Hf$_{2}$Si$_{2}$O$_{5}$N$_{2}$ in the amorphous state, reaction Hf-N + HF → Hf-F + H-N of one molecule with one Hf-N bond, at one 2.21 Å bond picked as typical, with the attacked Hf bonded to 5 O and 1 N, and the leaving N to 1 Si and 3 Hf at angles of 99°, 104° and 120° to the bond by r²SCAN+rVV10 (remark: this method missed its lab check on reaction energies; a learned potential made the glass; other bonds change too; the search is unsure in glasses with a metal; the molecule splits at another bond first; the attacked bond doesn't fully break) → free energy change of the reaction at 25 °C with every gaseous species at 1 bar -0.17 eV, free energy change of the reaction at 400 °C with every gaseous species at 1 bar 0.44 eV, free energy change of the reaction at 900 °C with every gaseous species at 1 bar 1.23 eV
a shorted capacitor of polar (Pca21) Hf0.5Zr0.5O2 (111) between Ru(0001) electrodes, 6 cation planes thick, ordered alloy, hcp Ru strained to fit the film, abrupt single-domain model, polarization counted from cubic fluorite, with 1/2 F added for each outermost cation at its top interface, polarized away from the top interface by PBEsol on r²SCAN+rVV10 geometries (remark: not checked against measurements; includes any change in the interface's reconstruction) → energy change from the stoichiometric interface (relative to F2 at 0 K, uncorrected) -3.04 eV per F added
the gas-phase reaction Al(CH3)3 + Si(OCH3)(OSiH3)3 → Al(OSi(OSiH3)3)(CH3)2 + C2H6, second reactant: a molecular model of a methoxy group; surface modeled: silica by ωB97M-V//ωB97X-D3(BJ) → Eckart κ(T) for the highest transition state at T = 100 °C 1.4, Eckart κ(T) for the highest transition state at T = 200 °C 1.2, Eckart κ(T) for the highest transition state at T = 300 °C 1.1, Eckart κ(T) for the highest transition state at T = 400 °C 1.1
a-InGaZnO (In:Ga:Zn = 1:1:2), O atom (bonded to 1 In, 1 Ga and 1 Zn; 2.65 Å from the defect) at an O vacancy (charge +2; the missing O was bonded to 2 In and 2 Zn; nearest metals Zn at 2.0 Å, In at 2.4 Å, In at 2.4 Å, Zn at 3.0 Å and Ga at 3.4 Å) by DFT-r2SCAN (remark: such values missed their lab check; a learned potential made the glass; includes a lasting rearrangement of the glass) → ¹⁷O quadrupolar coupling constant C_Q 4.82 MHz, EFG asymmetry parameter η 0.29
antipolar orthorhombic (Pbca) HfO$_{2}$ doped with 3.12 cat.% Ba, charge-compensated by oxygen vacancies on 1.56% of the O sites, clamped to the polar phase's (111) plane at -1% biaxial strain, in its own lowest orientation, one quasi-random Hf31BaO63 cell by DFT-PBEsol (remark: not checked against measurements) → film energy relative to the polar orthorhombic phase (Pca2_1) film -21.9 meV per formula unit
CuInP$_{2}$S$_{6}$-type monolayer CuInP$_{2}$S$_{6}$, at +2% biaxial strain, uniform polarization reversal at fixed lattice, starting with the dipole pointing up, s is the path length over all atoms by r²SCAN+rVV10 (remark: not checked against measurements) → energy relative to the start at s = 0.36 Å 46.7 meV per 10-atom cell, energy relative to the start at s = 0.65 Å 124.1 meV per 10-atom cell, energy relative to the start at s = 1.05 Å 217.0 meV per 10-atom cell, energy relative to the start at s = 1.49 Å 277.0 meV per 10-atom cell, energy relative to the start at s = 1.74 Å 272.2 meV per 10-atom cell, energy relative to the start at s = 2.01 Å 247.9 meV per 10-atom cell
amorphous indium zinc oxide with an atomic In:Zn ratio of 1:3, In atom (bonded to 6 O; 2.61 Å from the defect) at interstitial H (charge -1; as a hydroxyl; nearest metals Zn at 2.0 Å, Zn at 2.2 Å, Zn at 2.6 Å, In at 2.6 Å and Zn at 2.7 Å) by DFT-r2SCAN (remark: such values missed their lab check, which had only other elements; a learned potential made the glass; it may ionize in a larger cell; metals trap two of the electrons, and in HSE06 such forms are almost never as stable as charge +1) → quadrupole coupling constant C_Q of ¹¹⁵In 174 MHz, EFG asymmetry parameter η 0.51
the reaction Ir(cyclo[CCH2CH2CHCHCH2CH2CH])* → Ir* + cyclo[CCH2CH2CHCHCH2CH2CH]* on Ir(111) by harmonic transition-state theory on r²SCAN+rVV10//rev-vdW-DF2 (remark: the same calculation in rev-vdW-DF2 missed its lab check on barriers; the barrier may be too low, as DFT didn't follow the whole path; a much lower path may exist; DFT didn't follow the whole path) → base-10 logarithm of the forward reaction rate constant in s⁻¹ at 200 °C -6.4, base-10 logarithm of the forward reaction rate constant in s⁻¹ at 300 °C -2.9, base-10 logarithm of the forward reaction rate constant in s⁻¹ at 400 °C -0.4, log10 of the reverse rate coefficient in s⁻¹ per surface site at 300 °C, for unit coverages of the reacting species 7.4
the gas-phase dissociative electron attachment e⁻ + SiCl3(SH) → SiCl2(SH) + Cl⁻ by CCSD(T)//ωB97X-D3(BJ) (remark: not checked against measurements) → minimum energy thermochemically required for the reaction at 0 K 1.11 eV
bare (111) surface of Cu$_{2}$O, ordered monolayer of the thiol C11H25NS (R-SH → RS* + H*, R = 11-aminoundecyl, H* on a surface anion), 4.84 molecules per nm², 3 per cell by r²SCAN+rVV10 on rev-vdW-DF2 geometries (remark: not checked against measurements; a non-stoichiometric surface may be more stable; the molecules pull a cation off the surface, and may etch it) → energy change per molecule on reaction of the gas with the uncoated surface (negative if energy is released) -2.78 eV
O_i defect in amorphous In-Ga-Zn oxide, cation ratio In:Ga:Zn = 5:1:3, at a site where it rests at charge 0 as a peroxide ion, with O bonded to Ga at 1.87 Å, In at 2.20 Å, and O bonded to Zn at 1.98 Å, Zn at 2.07 Å, Fermi level at the conduction band minimum, against ½O2 by DD-PBE0 (remark: a learned potential made the glass; not checked against measurements, and a related check on crystals missed; a single hole may be bound too weakly; one site in one model) → E^f (q = -1) 0.56 eV
amorphous In-Ga-Zn oxide (In:Ga:Zn = 3:1:2), O atom (bonded to 2 Ga and 2 Zn; 3.58 Å from the defect) at interstitial H (charge +1; as a hydroxyl; nearest metals Zn at 2.5 Å, In at 2.7 Å, Ga at 2.8 Å, Ga at 3.0 Å and In at 3.1 Å) by DFT-r2SCAN (remark: not checked against measurements; a learned potential made the glass; the structure isn't a minimum in HSE06; without the cell's charged background, about 0.2 eV higher per unit of positive charge; with the core hole its sign may differ) → initial-state contribution to the O 1s binding energy shift from the average over O atoms in the defect-free film 1.08 eV, initial-state ΔBE(O 1s) vs. the same atom without the defect 0.47 eV
clean Mo(110) surface, reaction [CH3S]* + MoCl5 → Cl* + [CH3S]MoCl4 at a full inhibitor layer of methanethiol (bound by MeSH → CH3S* + ½ H2; 7.8 per nm²), 1.54 nm² cell, gas at 10 Pa by transition-state theory on optB88-vdW//r²SCAN+rVV10 (remark: not checked against measurements; each molecule is taken to wait as the bound ion; from a constrained structure, not a true saddle; the adsorbed precursor is ionized, so this holds only at about one per cell; the separated products may be too high; with estimated vibrations) → log10 of the net turnover frequency in s⁻¹ at 250 °C, neglecting competing reactions -8.6, log10 of the net turnover frequency in s⁻¹ at 400 °C, neglecting competing reactions -4.1, log10 of the net turnover frequency in s⁻¹ at 550 °C, neglecting competing reactions -1.3
surface reaction Ru(C$_{2}$H$_{5}$)Cl(CO)$_{3}$_ads + H_ads → RuCl(CO)$_{3}$_ads + C$_{2}$H$_{6}$_ads on Al-terminated RuAl(100) by RPBE//rev-vdW-DF2 (remark: this method puts whole depositions too far uphill) → reaction energy for separately adsorbed reactants and products -0.90 eV
free-standing α-PbO$_{2}$-type (Pbcn) TiO$_{2}$(100) slab with 6 cation layers, indexed on a 4.5 × 5.5 × 4.9 Å cell, bare by PBEsol on r²SCAN+rVV10 geometries (remark: not checked against measurements; these methods wrongly put other TiO2 phases below rutile) → total energy minus that of the bulk rutile (P42/mnm) phase 340.0 meV per cation, relative energy of the corresponding bulk phase (bulk rutile, P42/mnm, taken as zero) -23.0 meV per cation
β-Si$_{3}$N$_{4}$(0001) (NH$_{2}$: 6.0 nm⁻², NH: 6.0 nm⁻²), band of the C-H stretch of CH3 bonded to N (the highest in wavenumber of 3 such; 3 modes per cell) at the reacting site after the step N-H* + Hf(NMe2)4 → N-Hf(NMe2)3* + HNMe2, 1.5 nm² cell by DFT-PBEsol (remark: not checked against measurements; the product may have lower forms; rough, from few k-points) → I$_{IR}$ per cell (in-plane, x + y) 59 km/mol
the reaction NH3* → NH2* + H* on Mo/Si-terminated tetragonal MoSi2(110) by harmonic transition-state theory on rev-vdW-DF2 (remark: this method missed its lab check on barriers) → base-10 logarithm of the forward reaction rate constant in s⁻¹ at 200 °C -1.7, base-10 logarithm of the forward reaction rate constant in s⁻¹ at 300 °C 0.8, base-10 logarithm of the forward reaction rate constant in s⁻¹ at 400 °C 2.6, log10 of the reverse rate coefficient in s⁻¹ per surface site at 300 °C, for unit coverages of the reacting species 1.0, log10 of the reactive sticking probability at 300 °C -4.8
Al1 Sb1, point defect Mn$_{\mathrm{Al}}$ by r²SCAN+rVV10 → nearest-neighbour distance d$_{NN}$ of Mn (neighbour: Sb), charge 0 2.66 Å, off-centre displacement of the Mn atom at charge 0 0.05 Å, nearest-neighbour distance d$_{NN}$ of Mn (neighbour: Sb), charge -1 2.67 Å, off-centre displacement of the Mn atom at charge -1 0.06 Å
substitutional In (Si site, 2.6 Å deep) in Si-terminated RhSi(011) (MnP prototype), axes b < a < c by r²SCAN+rVV10 on rescaled rev-vdW-DF2 geometries (remark: the same calculation in rev-vdW-DF2 missed its lab check on pure metals) → substitution energy E$_{sub}$ with InH$_{3}$ gas minus 3/2 H$_{2}$ as the In reservoir and solid Si as the Si reservoir -0.34 eV, solute segregation energy (zero at the corresponding site 4.2 Å deep, negative where this site is more stable) -0.40 eV
Ga1 N1, Vac$_{\mathrm{Ga}}$-Sc$_{\mathrm{Ga}}$ pair, net spin 2 μB at charge +1 and 3 μB at charge 0 by DD-r²SCAN (remark: may be a broken-symmetry spin state; the spin is unsure; the pair isn't bound at some charges) → charge-state transition level (+/0) referenced to the VBM 0.87 eV, charge-state transition level (+/0) under the CBM 2.82 eV
non-crystalline SiO$_{2}$ with 1 mol of OH per 6 mol of Si (simulation cell Si$_{36}$O$_{75}$H$_{6}$), one Kr atom, at one cell's bottleneck, in a ring of 9 Si and 9 O atoms, centred 2.09 Å from the nearest atom of the undisturbed glass, closest contact Kr to O 2.74 Å by rev-vdW-DF2 on r²SCAN+rVV10 geometries (remark: not checked against measurements; the glass is a bond-switching model) → E$_{a}$ for permeation (highest transition state on the easiest route through the glass vs. the free gas) 1.91 eV, E$_{TS}$ − E$_{min}$ for diffusion (TS: highest point of the easiest path through the glass, min: lowest-energy site) 2.07 eV
a-InGaZnO (In:Ga:Zn = 2:2:1), O atom (bonded to 1 In, 1 Ga and 1 Zn at 1.89 to 2.12 Å) (the higher in coupling of 2 such), defect-free, quenched sample 6 by r²SCAN with semicore states (remark: such values missed their lab check; a learned potential made the glass) → ¹⁷O quadrupolar coupling constant C_Q 6.03 MHz
intermediate in the aqueous cleavage of the Ga-Sb bond of Ga(OH)2(H2O)-SbH2 (a cluster model of GaSb) by acid hydrolysis with H3O⁺, 3 further explicit waters, etchant at 1 mol/L, hydrolysis; at this point: with the bond whole and no new group other than water on the metal by ωB97M-V/SMD//B3LYP-D4 → Ga-Sb Wiberg bond order (bond to the leaving group) 0.73, IAO atomic charge at the Ga centre 1.18 e, IAO atomic charge on the departing Sb atom 0.69 e
C in Fd-3m, W on C's site, in its lowest form at each charge by DD-r²SCAN → algebraically smallest eigenvalue of P$_{ij}$, the elastic dipole tensor, in the +1 charge state with E$_{F}$ at the valence-band edge (positive if the crystal expands) 40.4 eV, intermediate principal component of the defect elastic dipole in charge state +1, Fermi energy at the valence-band maximum, positive for a defect that expands the host 40.4 eV, maximum principal elastic dipole, charge +1, E$_{F}$ − E$_{VBM}$ = 0 (positive for expansion) 51.7 eV